According to r2SCAN+rVV10 with HSE06 band edges, the Cs<sub>2</sub>PbCl<sub>6</sub>(111) (Fm-3m)/YOF(0001) (R-3m) interface has a hole barrier from Cs<sub>2</sub>PbCl<sub>6</sub> into YOF of -0.751 eV and an electron barrier from YOF into Cs<sub>2</sub>PbCl<sub>6</sub> of -4.99 eV.

According to r2SCAN+rVV10, BN/ZrNCl bilayer has an interlayer binding energy of 14.6 meV/Å^2, an interface spacing of 3.39 Å and an interlayer dipole step of -0.0282 eV.

According to r2SCAN+rVV10, Fm-3m Li2S(110) on F-43m InP(100), fit 4 has a work of separation (WoS) of 0.626 J/m2, a minimum atom–atom distance between film and substrate of 2.59 Å and a dipole potential step across the interface of -0.703 eV.

According to r2SCAN+rVV10, Fm-3m SrO(100) on P21/m V2O5(001) has a work of separation (WoS) of 0.605 J/m2, a minimum atom–atom distance between film and substrate of 2.49 Å and a dipole potential step across the interface of -3.19 eV.

According to r2SCAN+rVV10, lithiowodginite (LiTa<sub>3</sub>O<sub>8</sub>) has a work of adhesion to Ag(001) (r2SCAN+rVV10) of 0.47 J/m2, an interfacial energy γ with the silver (001) surface calculated using r2SCAN+rVV10 of 2.02 J/m2 and a wetting ratio W<sub>ad</sub>/2γ with Ag(001) (r²SCAN+rVV10) of 0.19.

At the r2SCAN+rVV10 level, SrTiO<sub>3</sub>(100) (Pm-3m) grown on As<sub>2</sub>O<sub>5</sub>(100) (P2<sub>1</sub>2<sub>1</sub>2<sub>1</sub>) shows a minimum atom–atom distance between film and substrate of 1.73 Å.

At the HSE06 + SOC level, AlAs/ZnSe on AlAs(110) (remark: this method failed a lab check: barrier for electrons) shows an electron barrier from AlAs into ZnSe of -0.208 eV.

At the r2SCAN+rVV10 level, NaI(110) (Fm-3m) grown on ZnS(10-10) (P6<sub>3</sub>mc) [4H polytype] shows a work of separation (WoS) of 0.334 J/m2, a minimum atom–atom distance between film and substrate of 2.68 Å and a dipole potential step across the interface of -0.635 eV.

According to r2SCAN+rVV10 with HSE06 band edges, the MgS(100) (Fm-3m)/Dy<sub>2</sub>O<sub>3</sub>(110) (Ia-3) interface (remark: 4f levels left out) has a hole barrier from MgS into Dy<sub>2</sub>O<sub>3</sub> of 1.41 eV and an electron barrier from Dy<sub>2</sub>O<sub>3</sub> into MgS of -0.248 eV.

According to r2SCAN+rVV10, CdSe(110) (F-43m) grown on Y<sub>2</sub>O<sub>3</sub>(110) (Ia-3) has a work of separation (WoS) of 0.648 J/m2, a minimum atom–atom distance between film and substrate of 2.21 Å and a dipole potential step across the interface of 1.45 eV.

According to HSE06 + SOC, the Al0.8125In0.1875N/Ga0.5Al0.5N heterojunction, pseudomorphic on Al0.8125In0.1875N(10−10) has an electron barrier from Al0.8125In0.1875N into Ga0.5Al0.5N of 0.305 eV and a calculated band gap E<sub>g</sub> of Ga0.5Al0.5N of 4.13 eV.

According to r2SCAN+rVV10 with HSE06 band edges, a Nb<sub>4</sub>O<sub>5</sub>(100) (P4<sub>2</sub>/nmc)/RuSi(110) (P2<sub>1</sub>3) Schottky contact (remark: this method failed a lab check: a barrier's change between two metals on one substrate) has a φ<sub>Bn</sub> of 0.447 eV and a φ<sub>Bp</sub> of 0.249 eV.

According to r2SCAN+rVV10, ZnS(10-10) (P6<sub>3</sub>mc) [4H polytype] grown on BN(110) (F-43m) has a work of separation (WoS) of 0.461 J/m2, a minimum atom–atom distance between film and substrate of 2.06 Å and a dipole potential step across the interface of 0.135 eV.

At the r2SCAN+rVV10 with HSE06 band edges level, P42/mnm MoO2(100) on F-43m AgI(110) (remark: this method failed a lab check: a barrier's change between two metals on one substrate) shows a φ<sub>Bn</sub> of 1.98 eV and a φ<sub>Bp</sub> of 0.297 eV.

At the HSE06 + SOC level, the ZnTe/MgTe<sub>0.5625</sub>Se<sub>0.4375</sub> heterojunction, pseudomorphic on GaSb(001) shows an electron barrier from ZnTe into MgTe0.5625Se0.4375 of -0.0594 eV, a hole barrier from ZnTe into MgTe0.5625Se0.4375 of 0.915 eV, a calculated band gap E<sub>g</sub> of ZnTe of 1.96 eV and a calculated band gap E<sub>g</sub> of MgTe0.5625Se0.4375 of 2.81 eV.

According to r2SCAN+rVV10 with HSE06 band edges, the BaTiO<sub>3</sub>(010) (Amm2)/Si<sub>3</sub>Ge(112) (P-4m2) [diamond structure (110)] interface has a hole barrier from BaTiO<sub>3</sub> into Si<sub>3</sub>Ge of -3.27 eV and an electron barrier from Si<sub>3</sub>Ge into BaTiO<sub>3</sub> of -0.577 eV.

According to DFT-r2SCAN, Cd<sub>3</sub>Ti deposited on a-HfO<sub>2</sub> (remark: a learned potential made the glass; this method failed a lab check: effective work function on HfO₂) has an effective metal work function of 3.57 eV.

According to r2SCAN+rVV10, Pm-3m SrTiO3(100) on F-43m SiC(100), fit 2 has a minimum atom–atom distance between film and substrate of 1.66 Å.

According to r2SCAN+rVV10, NiSb<sub>2</sub>(010) (Pnnm) grown on TaB<sub>2</sub>(10-11) (P6/mmm), fit 4 has a work of separation (WoS) of 1.28 J/m2, a minimum atom–atom distance between film and substrate of 2.08 Å and a Φ(NiSb<sub>2</sub>) − Φ(TaB<sub>2</sub>) of 0.262 eV.

At the r2SCAN+rVV10 level, HfSiO<sub>4</sub>(110) (I4<sub>1</sub>/amd) grown on MnF<sub>2</sub>(101) (P4<sub>2</sub>/mnm) shows a work of separation (WoS) of 1.24 J/m2, a minimum atom–atom distance between film and substrate of 1.97 Å and a dipole potential step across the interface of 1.67 eV.

At the r2SCAN+rVV10 level, PtTeSe/HfSeS bilayer shows an interlayer binding energy of 14.3 meV/Å^2, an interface spacing of 3.33 Å and an interlayer dipole step of 0.0217 eV.

At the r2SCAN+rVV10 with HSE06 band edges level, P-6c2 BaTiSi3O9(0001) on Cmcm BaPdS2(010) shows a hole barrier from BaTiSi<sub>3</sub>O<sub>9</sub> into BaPdS<sub>2</sub> of -2.43 eV and an electron barrier from BaPdS<sub>2</sub> into BaTiSi<sub>3</sub>O<sub>9</sub> of 1.44 eV.

At the DFT-r2SCAN level, Hf<sub>3</sub>Ga deposited on a-ZrO<sub>2</sub> (remark: a learned potential made the glass) shows a Φ<sub>m</sub> of the separated electrode of 3.61 eV and a W<sub>sep</sub> (unrelaxed) of 4.08 J/m2.

According to r2SCAN+rVV10 with HSE06 band edges, Cmmm Nb5B6(010) on P4/ncc Sr3SiO5(101) (remark: this method failed a lab check: a barrier's change between two metals on one substrate) has a φ<sub>Bn</sub> of 1.72 eV and a φ<sub>Bp</sub> of 3.90 eV.